Calculated properties

Within RPBE on r²SCAN geometries, interstitial Ni (Niᵢ) diffusion in RuSi (space group Pm-3m, #221) (remark: not checked against measurements) is found to have a 3D migration barrier of 0.34 eV and a formation energy of the highest transition state for Ni migration, referenced to bulk Ni of 5.60 eV.
Within r²SCAN on r²SCAN+rVV10 geometries, a Cl atom (bonded to Mo) of intact adsorbed MoO2Cl2 on bixbyite In₂O₃ exposing an adsorbate-free (111) plane (surface coverage 0.56 nm⁻²) (remark: at best metastable, as a reacted form is lower) is found to have a ground-state partial charge on Cl from Bader analysis of -0.48 e.
Within ωB97M-V/SMD//B3LYP-D4, intermediate 1 in the cleavage of the Si-Si bond of Si(SiH₃)₂(OH)-SiH₃, a cluster model of silicon, by OH⁻ in water (4 further explicit waters, etchant at 1 mol/L, associative path; at this point: adduct) is found to have a Wiberg bond index of the Si–Si bond to the leaving group of 0.92, an IAO partial charge of the central Si of 0.76 e and an IAO atomic charge on the departing Si atom of 0.30 e.
Within r2SCAN meta-GGA, an O atom (bonded to 3 In and 1 Zn; 3.29 Å from the defect) at an O vacancy (charge 0; the missing O was bonded to 2 In and 1 Ga; nearest metals In at 1.6 Å, Ga at 1.7 Å, In at 2.2 Å, In at 3.1 Å and Zn at 3.5 Å) in amorphous mixed oxide of indium, gallium and zinc in the atomic proportions 3:1:1 (remark: such values missed their lab check; a learned potential made the glass) is found to have a ¹⁷O quadrupole coupling C_Q (eQV_zz/h) of -1.67 MHz and an asymmetry ηQ of the quadrupole coupling tensor of 0.37.
Within transition-state theory on r²SCAN+rVV10, the reaction O-WF5* + H2O → O-WF4(OH)* + HF (co-reactant's ligand exchange; following O-H* + WF6 → O-WF5* + HF; the grafted W is bonded to one O of the surface) on hydroxylated α-Al2O3(0001), with 15.3 bridging OH per nm² (1.37 nm² cell) (remark: this method missed its lab check on barriers) is found to have a lg(k/s⁻¹) for passage over the barrier from the adsorbed state at 300 °C of 3.3 and a lg(k/s⁻¹) for passage over the barrier from the adsorbed state at 400 °C of 4.4.
Within ωB97M-V/C-PCM//B3LYP-D4, the aqueous cleavage of the Si-Si bond of SiH2-Si on an edge of a ten-atom cage cut from silicon and capped with H, as on a (100) face (a cluster model of silicon) by acid hydrolysis with H3O⁺ (3 extra explicit H2O, [etchant] = 1 M, direct route, no adduct) (remark: this method missed its lab check; the change with temperature is unreliable; probably too high, as the hydronium must stay beside the bond) is found to have a log10 of the Eyring rate constant per bond (s⁻¹) at 80 °C and 1 M etchant of -16.9 and a log10 of the Eyring rate constant per bond (s⁻¹) at 160 °C and 1 M etchant of -13.2.
Within RPBE//rev-vdW-DF2, N₂H₄ on MeCp-covered Ru(0001) (MeCp coverage 1.9 nm⁻²) (supercell area of 1.59 nm²) (remark: the same calculation in rev-vdW-DF2 missed its lab check on clean surfaces) is found to have an E_ads (negative if bound) of -0.34 eV.
Within r2SCAN meta-GGA, the 12 O atoms (those within 4 Å of the defect) at an O vacancy (charge +2; the missing O was bonded to 2 In, 1 Ga and 1 Zn; nearest metals In at 2.1 Å, Ga at 2.2 Å, In at 2.3 Å, Zn at 2.6 Å and In at 3.2 Å) in amorphous mixed oxide of indium, gallium and zinc in the atomic proportions 2:3:1 (remark: not checked against measurements; a learned potential made the glass; without the cell's charged background, about 0.2 eV higher per unit of positive charge) is found to have an average initial-state O 1s core-level binding energy shift relative to the same atoms in the defect-free structure of 0.20 eV.
Within HSE06 on r²SCAN geometries, a hydroxyl's O at interstitial H (charge +1) in underdense amorphous InGaZnO₄ of density 5.24 g/cm³ (remark: such values missed their lab check; a learned potential made the glass; some sites aren't minima in HSE06; some sites include a lasting rearrangement of the glass) is found to have a mean magnitude of the ¹⁷O quadrupolar coupling constant C_Q over 36 sites of 6.38 MHz, a 36-site minimum of the magnitude of C_Q = eQV_zz/h for O-17 of 4.94 MHz, an unsigned ¹⁷O QCC (C_Q), max. over 36 sites of 7.75 MHz and a SD (1σ) of abs(C_Q) for ¹⁷O over 36 sites of 0.76 MHz.
Within rev-vdW-DF2, the reaction Si2Cl6* → SiCl2SiCl3* + Cl* on Si-terminated TaSi2(10-12) precovered with 6.5 CH3O per nm² (1.53 nm² cell) (remark: this method missed its lab check on clean surfaces' barriers; the surface itself rearranges; the barrier may be too low, as DFT didn't follow the whole path) is found to have an energy barrier for the surface reaction from the adsorbed initial state of 1.25 eV and an ETS relative to the gas-phase reactant of 0.86 eV.
Within HSE06 ΔSCF on r²SCAN+rVV10 geometries, a C atom (in C8H24N4Ta; bonded to 3 H and N; C-N 1.48 Å; one of 6 alike) of reacted Ta(NMe2)5 (split into C8H24N4Ta (on Al and N) and C2H6N (on Al)) on bare AlN(10-10) (coverage 0.59 per nm²) (remark: its lab check passed, but had no case like this; other products may be lower) is found to have a BE(C 1s) relative to E_vac of the surface prior to adsorption (single-line experimental calibration) of 291.23 eV.
Within r2SCAN meta-GGA, an O atom (bonded to 3 In and 1 Ga; 3.21 Å from the defect) at an O vacancy (charge +2; the missing O was bonded to 3 In; nearest metals In at 2.4 Å, In at 2.6 Å, In at 2.8 Å, In at 2.8 Å and Ga at 2.9 Å) in amorphous In-Ga oxide (In:Ga = 3:1) (remark: not checked against measurements; a learned potential made the glass; without the cell's charged background, about 0.2 eV higher per unit of positive charge; with the core hole its sign may differ) is found to have an initial-state chemical shift of the O 1s binding energy from its mean in the defect-free film of 0.28 eV and an initial-state chemical shift of the O 1s XPS binding energy from the same atom's defect-free value of 0.25 eV.
Ge replacing Zr paired with Hf replacing Zr (Ge_Zr–Hf_Zr) in monoclinic ZrO₂ (q = 0) was studied in r2SCAN meta-GGA, where its Bader charge on a single Zr atom at 4.4 Å from the defect centre equals 2.67 e, its Bader charge on a single Zr atom at 4.6 Å from the defect centre equals 2.66 e and its Bader charge on a single Zr atom at 5.3 Å from the defect centre equals 2.67 e.
Within r²SCAN-D4/SMD//B3LYP-D4, acid hydrolysis of the Si-C bond of SiF₃-CH₂F by H₃O⁺ in water (cluster model of an as-deposited or plasma-treated low-k film) (plus 3 explicit H2O, etchant conc. 1 M, proceeding associatively) (remark: this method missed its lab check; probably too high, as the hydronium must stay beside the bond) is found to have a Δ‡G at 25 °C (greatest increase from the reactants or any preceding local minimum) of 147.5 kJ mol⁻¹ and a log10 of the Eyring rate constant per bond (s⁻¹) at 25 °C and 1 M etchant of -13.1.
single Zr atom on free-standing monolayer 1H-MoSe₂ with a V_MoSe6 vacancy complex (one Mo and its six Se neighbours missing) was studied in rev-vdW-DF2 on r²SCAN+rVV10 geometries (remark: the same calculation in r2SCAN+rVV10 missed its lab check; includes a lasting relaxation of the sheet; the empty opening is metastable), where its binding energy at the most stable site, relative to the free atom (positive = bound) equals 9.35 eV, its ETS − E_free atom for penetration through the sheet equals -8.92 eV, its energy of the lowest-energy site referenced to the adatom on the pristine sheet equals -6.78 eV and its transition-state energy of through-layer migration, adatom on the pristine layer as reference equals -6.34 eV.
Within ωB97M-V/C-PCM//B3LYP-D4, the splitting of the silicon model compound SiH(SiH₃)₂-SiH₃ at the Si-Si bond by the OH⁻ anion in water (plus 6 explicit H2O, etchant conc. 1 M, proceeding associatively) (remark: this method missed its lab check) is found to have a Gibbs energy change ΔG for forming the prereaction complex from the separated reactants at 25 °C of 35.1 kJ mol⁻¹, a free energy of the Si–O bond-forming transition state TS1 relative to the isolated reactants at 25 °C of 48.1 kJ mol⁻¹, a Gibbs free energy of the first intermediate (adduct) relative to the separated reactants at 25 °C of 29.9 kJ mol⁻¹, a Gibbs free energy of TS2 (Si–Si bond cleavage) relative to the separated reactants at 25 °C of 63.0 kJ mol⁻¹, a relative Gibbs energy ΔG of INT2 (bond cleaved, incoming group bound to the central atom, 25 °C, separated reactants as zero) of 45.3 kJ mol⁻¹ and a ΔG(separated reactants → H-transfer TS3) at 25 °C of 46.4 kJ mol⁻¹.